Computed values

r2SCAN+rVV10 gives Na₃LaBr₆ (No. 14) an E_form of -1.95 eV atom⁻¹.
DFT-PBE predicts that SrMgSi₂O₆ (No. 15) has an E_form of -2.90 eV atom⁻¹.
DFT (r2SCAN) gives CoICl (Pna21) a maximum atomic magnetic moment μ_max of 2.40 Bohr magnetons, a magnetization of 0.00 T and a magnetic energy difference ΔE = E_other − EFM (lowest-energy other order) of -41 meV per magnetic atom.
DFT (r2SCAN) predicts that UCuSb2 (P21/m) has a modulus of the electron spin polarization P(EF) of 68 %.